DFT results

When the (010) surface of TiV₂Mn (Immm, No. 71) (12.4 Å thick film) is calculated with HSE, the work function is 4.74 eV.
We ran vdW-DF-cx on a substitutional tantalum impurity at the platinum site (Ta(Pt)) (site 1 of 2) in VPt₃S₈ (P3̄m1, No. 164) (sublattice concentration 1/9) (remark: doubtful: a missing or small moment may come from starting with too little spin, or none) and found that its spin polarisation near the Fermi level is 37.91 % and its net spin moment of the cell is 3.193 μB.
When the (111) surface of Sc2Ni6B (Fm-3m) (8.6 Å film) is calculated with HSE, the theoretical band gap is 0.00 eV.
When a neutral Ir vacancy in MgIr2O6 (P42/mnm) (36-atom cell, from the pure elements) is calculated with r²SCAN+D3(BJ), the formation energy is 6.19 eV.
We ran r²SCAN on neutral interstitial boron (Bᵢ) in Zr₅NbC₆ (C2/m, No. 12) (supercell size: 36 atoms, reference: pure elements) and found that its formation energy is 2.42 eV.
Experiment gives Sb2Se3 (Pnma) an electron affinity of 4.15 eV. When a nanosheet of orthorhombic antimony selenide (Pnma, No. 62) (number of layers: 2) is calculated with DFT-LDA, the electron affinity is 4.41 eV.
When a (010)-oriented film of Ni₂SnSb (thickness ≈ 10 Å, indices referred to the ordered cell, Au substituted for the outermost Sn) is calculated with GGA-PBEsol, the density of states within about 0.2 eV of the Fermi level is 0.610 states/eV per atom.
We ran HISS on the (010) surface of ordered K₀.₆Na₀.₄I (Immm, No. 71) (13.7 Å thick film) and found that its electron affinity is 1.54 eV.
We ran BEEF-vdW on the (100) surface of Hf₄Se (I4̄2d, No. 122) (16.5 Å thick film) and found that its work function is 3.42 eV.
We ran HSE on ordered AgCdGaTe₀.₅Se₂.₅ (P1, No. 1) and found that its density is 5.563 g/cm³, its mean distance to the nearest neighbour is 2.500 Å, its lattice constant a is 7.344 Å, its lattice constant b is 7.360 Å, its lattice constant c is 7.474 Å and its mean distance from Te to its 4 nearest neighbours is 2.744 Å.
When the (110) surface of Y₂CoAg (P4/mmm, No. 123) (7.1 Å thick film) is calculated with MACE-MPA-0 (machine-learned potential), the surface energy is 0.96 J/m².
When a substitutional mercury impurity at the zinc site (HgZn) in Zr₃RuZn₂ (P3̄m1, No. 164) (sublattice concentration 1/12) is calculated with SOGGA11 (remark: doubtful: it includes the strain energy of another functional's geometry), the substitution energy is 0.14 eV.
We ran HISS on Y₈CoIr₃Pd₂ (Pm, No. 6) and found that its volume is 22.5 Å³ per atom.
When Pd₄PtNiGe₃ (P1, No. 1) is calculated with optB88-vdW, the density of states within about 0.4 eV of the Fermi level is 0.269 states/eV per atom.
When the (11-20) surface of 2H-YCuO2 (P63/mmc) (5.3 Å film) is calculated with r²SCAN+D3(BJ), the ionization energy is 3.72 eV.
We ran HSE on a neutral Si interstitial in Sc2SiS (Cmcm) (32-atom cell) and found that its density of states within about 0.4 eV of the Fermi level is 0.365 states/eV per atom.
We ran PBEsol+SOC on the (110) surface of rock salt plutonium monobismuthide (13.4 Å thick film) (remark: not the ground state) and found that its magnetic moment is 2.42 μB per atom.
When Y₃Sb₂Se (P3̄m1, No. 164) is calculated with PET-OMAD-S (machine-learned potential), the bulk modulus is 67 GPa.
We ran DFT-LDA on Ni substituting for Ge in A15 Mo3Ge (Pm-3n) (1 in 8) and found that its density of states within about 0.4 eV of the Fermi level is 0.518 states/eV per atom.
We ran r²SCAN on the (101) surface of Ti4Rh5Al (P4/mmm) (5.7 Å film) and found that its surface energy is 2.38 J/m².
We ran r²SCAN+SOC on Be substituting for In in Pd3In (Pm-3m) (1 in 8) and found that its substitution energy is 1.67 eV.
When the (010) surface of LaYSc₂O₆ (Pmn2₁, No. 31) (11.5 Å thick film) is calculated with HSE, the surface energy is 1.21 J/m².
When a substitutional phosphorus impurity at the oxygen site (PO) (site 1 of 4) in SrGa₄O₇ (C2/c, No. 15) (sublattice concentration 1/14) is calculated with r²SCAN (remark: doubtful), the net spin moment of the cell is 0.499 μB and the largest spin moment on one atom is 0.174 μB.
We ran HSE on Ta₄W₃Ir (Pmmm, No. 47) and found that its formation energy is -0.30 eV per atom.